compound	system	functional	remark	initial-state O 1s core-level binding energy shift relative to the O average in the defect-free film [eV]	initial-state O 1s core-level binding energy shift relative to the same atom in the defect-free structure [eV]
InGaZnO4 with an amorphous structure	O atom (bonded to 2 In and 1 Ga; 3.93 Å from the defect) at an O vacancy holding two H (charge 0; as two H on metals; the missing O was bonded to 1 Ga and 2 Zn; nearest metals Zn at 1.5 Å, Zn at 2.7 Å, Zn at 2.8 Å, Zn at 3.5 Å and Ga at 3.5 Å)	r2SCAN	not checked against measurements; a learned potential made the glass; the structure isn't a minimum in HSE06; includes a lasting rearrangement of the glass; with the core hole its sign may differ	0.19	0.12